DFT results

At the SCAN level, VTaK2O6 (P4/mmm) (remark: doubtful: the gap is so narrow that the bands may be inverted) shows a CBM effective mass of 0.36 m_0.

According to MACE-MPA-0 (machine-learned potential), a two-dimensional crystal of palladium ditelluride has an average two-dimensional elastic modulus E2D of 34.21 N/m.